r2SCAN gives Be2(BO3)F (R-3c) (at 600 K) a median MFP of heat-carrying phonons of 3.0 nm, a median phonon group velocity (heat-carrying modes) of 4.8 km s⁻¹ and a κ-weighted median phonon relaxation time of 0.66 ps. r2SCAN predicts that Sb2(PO4)3 (R-3) (remark: without LO-TO splitting) has a highest Γ-point phonon frequency of 1187 cm⁻¹. r2SCAN+rVV10 gives MnAl2Te4 (I-4) a Mn-projected ⟨ωph⟩ of 155 cm⁻¹, an Al-projected ⟨ωph⟩ of 279 cm⁻¹ and a Te-projected ⟨ωph⟩ of 101 cm⁻¹. r2SCAN predicts that Na3In(PO4)2 (C2/m) has an ε(0) of 12.3. r2SCAN gives cadmium germanium nitride (Pna21) a temperature coefficient of the conduction band edge at room temperature (fixed lattice) of -0.10 meV/K, a zero-point shift ΔE_CBM excluding lattice expansion of -56 meV and a phonon-induced CBM shift at room temperature in a fixed cell of -71 meV. r2SCAN gives Hf4TiC5 (I4/m) (remark: without LO-TO splitting) a highest Γ-point phonon frequency of 661 cm⁻¹. r2SCAN gives CaAlAsO (P63mc) a Kurtz–Perry effective second-harmonic generation coefficient dKP of 3.47 pm/V, a d_max for E(2ω) ∥ E(ω) of 4.14 pm/V and a Miller's delta of 0.031 pm/V. r2SCAN+rVV10 and r2SCAN predicts that CuInTeS (Cc) (remark: signs depend on the cell's orientation) has a piezoelectric stress coefficient e11 of -0.15 C m⁻², a piezoelectric stress coefficient e12 of -0.03 C m⁻², a piezoelectric stress coefficient e13 of -0.06 C m⁻², a piezoelectric stress coefficient e15 of 0.10 C m⁻², a piezoelectric stress coefficient e24 of -0.10 C m⁻² and a piezoelectric stress coefficient e26 of 0.01 C m⁻². HSE06 + spin-orbit coupling predicts that holes in Cu2InBS4 (I-4) has a thermopower at room temperature for a doping level of 1e+18 cm⁻³ of 716 μV K⁻¹, a thermopower at room temperature for a doping level of 1e+19 cm⁻³ of 517 μV K⁻¹, a thermopower at room temperature for a doping level of 1e+20 cm⁻³ of 321 μV K⁻¹ and a thermopower at room temperature for a doping level of 1e+21 cm⁻³ of 137 μV K⁻¹. r2SCAN + spin-orbit coupling predicts that holes in CuBe2GaTe4 (I-42m) (remark: The undoped crystal's own electrons and holes change the coefficient by 10 μV/K or more up to 10¹⁸ per cm³ at 900 K, and the second set's often at heavier doping and lower temperature too. Those values hang on the gap, and on giving electrons and holes the same relaxation time. r2SCAN usually makes a gap too narrow. HSE06 gives these bands a gap of 1.37 eV) has a thermopower at 600 K for a doping level of 1e+18 cm⁻³ of 519 μV K⁻¹, a thermopower at 600 K for a doping level of 1e+19 cm⁻³ of 329 μV K⁻¹, a thermopower at 600 K for a doping level of 1e+20 cm⁻³ of 172 μV K⁻¹ and a thermopower at 600 K for a doping level of 1e+21 cm⁻³ of 68 μV K⁻¹. r2SCAN gives aluminum orthoarsenate (Cmmm) (at 300 K) a median group speed of heat-carrying modes in the direction of poorest heat conduction of 3.4 km s⁻¹ and a median phonon lifetime (heat-carrying modes, minimum-κ direction) of 12 ps. r2SCAN gives LaPd2Si2 (I4/mmm) an upper limit of the phonon spectrum of 369 cm⁻¹, a first moment of the normalized phonon density of states of 174 cm⁻¹, a Debye characteristic temperature from the first moment of the phonon spectrum of 333 K, a largest phonon band gap of 80 cm⁻¹, a zero-point vibrational energy (ZPVE) of 32.3 meV per atom and a gravimetric heat capacity at constant volume (298 K) of 0.285 J/(g K). r2SCAN gives MnInCrS4 (Imma) a Mn-projected ⟨ωph⟩ of 164 cm⁻¹, an In-projected ⟨ωph⟩ of 123 cm⁻¹, a Cr-projected ⟨ωph⟩ of 224 cm⁻¹ and a S-projected ⟨ωph⟩ of 254 cm⁻¹. r2SCAN + spin-orbit coupling predicts that beta-V2O5 (P21/m) has a Seebeck coefficient at zero doping and 900 K with 1/τ(E) ∝ DOS(E) of -972 μV K⁻¹. r2SCAN+U gives SrCoF5 (C2/c) a Sr-projected ⟨ωph⟩ of 146 cm⁻¹, a Co-projected ⟨ωph⟩ of 282 cm⁻¹ and a F-projected ⟨ωph⟩ of 271 cm⁻¹. HSE06 + spin-orbit coupling predicts that holes in tungstia (Im-3) has a thermopower at room temperature for a doping level of 1e+18 cm⁻³ of 823 μV K⁻¹, a thermopower at room temperature for a doping level of 1e+19 cm⁻³ of 625 μV K⁻¹, a thermopower at room temperature for a doping level of 1e+20 cm⁻³ of 427 μV K⁻¹ and a thermopower at room temperature for a doping level of 1e+21 cm⁻³ of 227 μV K⁻¹.